Compound; Space group; Method; Remark; Atomic volume [Å³/atom]
ordered Rb₀.₇₅K₀.₂₅CuO; Imm2; DFT (PBEsol); -; 22.6
Cs₆OTeS; P3m1; r2SCAN+D4; -; 39.5
GaCu₄Fe₃; P4/mmm; HISS; doubtful: the cell isn't fully relaxed; 13.2
LaSeBr; P4/nmm; r2SCAN+D3(BJ)-ATM; -; 27.4